Ba4In2O [P21/m], S substituting for O, 1 in 4 | N12 | density of states within about 0.4 eV of the Fermi energy: 0.807 states/eV per atom